PtCo₂Fe₂ (I4mm) by MACE-MPA-0 (machine-learned potential) (remark: doubtful: it relaxed to a cell whose proportions differ from the given one's by over 8%) -> lowest q = 0 optical phonon frequency ν_opt (minus sign if imaginary) 105.0 cm-1
BaSb₂O₆ (P-31m) by DFT-PBEsol -> lowest q = 0 optical phonon frequency ν_opt (minus sign if imaginary) 90.95 cm-1, mean electronic dielectric constant ε∞ 3.488, directionally averaged long-wavelength refractive index 1.867, birefringence (ne − no) -0.145
HfZr3O8 (Immm) by MACE-MPA-0 (machine-learned potential) -> lowest q = 0 optical phonon frequency ν_opt (minus sign if imaginary) 65.69 cm-1
ordered WS₁.₅Se₀.₅ (P-3m1), +1.2% isotropic strain within the (0001) plane by GFN1-xTB (tight binding) -> lowest q = 0 optical phonon frequency ν_opt (minus sign if imaginary) 15.02 cm-1